DFT results

Q: What does DFT (PBEsol) give for a thin film exposing the (110) face of VTlCs2F6 (about 13 Å thick)?
A: The computed Eg is 0.00 eV.

Task: estimate the DFT (r2SCAN) result for a thin film exposing the (0001) face of Co2Ir2Ru (about 10 Å thick (on the ordered crystal's own axes), with Rh for the outermost Ir).
Answer: computed Eg 0.00 eV

Q: What does hybrid DFT (HSE06) give for the (11-20) surface of hematite (ferric oxide) (4.7 Å film)?
A: The computed Eg is 0.72 eV.
When bulk Fe2O3 (hematite, R-3c) is measured, the band gap is 2.2 eV.

Task: estimate the hybrid DFT (HSE06) result for MoW2Nb in F-43m, No. 216.
Answer: computed Eg 0.00 eV

Task: estimate the OFR2 result for PdLa3 in Cmcm, No. 63.
Answer: computed Eg 0.00 eV

Task: estimate the r2SCAN+D3(BJ)+SOC result for the (110) surface of VMo in P4/nmm (10.8 Å film).
Answer: computed Eg 0.00 eV

Task: estimate the sX-LDA result for a sheet of W2Se3Te in P2/m (2 layers).
Answer: computed Eg 1.30 eV

Task: estimate the HISS result for Nb2NiS6 in C2/m, No. 12 (remark: doubtful).
Answer: computed Eg 0.30 eV